We ran r2SCAN+rVV10 on indium incorporated on the cadmium sublattice in ordered Mg₀.₇₅Cd₀.₂₅Te in P4̄3m, cubic (ordered alloy) (remark: this charge state isn't settled) and found that its In–Te nearest-neighbour bond length for charge +1 is 2.80 Å, its distance of the In atom from the lattice site, charge +1 is 0.00 Å, its In–Te nearest-neighbour bond length for charge 0 is 2.97 Å, its distance of the In atom from the lattice site, charge 0 is 0.02 Å, its In–Te nearest-neighbour bond length for charge -1 is 3.00 Å and its distance of the In atom from the lattice site, charge -1 is 1.87 Å.